Calculated properties

We ran rev-vdW-DF2 on a single Sc-for-Ni substitution 0.1 Å under the mixed Ni–Si termination of NiSi(010) (b < a < c setting, Sc relaxes off-site) (remark: metastable, as a structure with a displaced host atom lies lower) and found that its h_Sc above the clean-surface top atomic plane is 0.68 Å, its off-center displacement of Sc is 1.05 Å, its closest scandium–silicon contact distance is 2.63 Å, its closest scandium–nickel contact distance is 2.70 Å, its net Bader charge of Sc is 1.39 e and its maximum host-atom displacement is 0.25 Å.
When Ru(10-10) with one Ru atom 4.6 Å below the surface replaced by Sc is calculated with rev-vdW-DF2, the h_Sc above the clean-surface top atomic plane is -4.57 Å, the off-center displacement of Sc is 0.02 Å, the closest scandium–ruthenium contact distance is 2.70 Å, the net Bader charge of Sc is 1.34 e and the maximum host-atom displacement is 0.07 Å.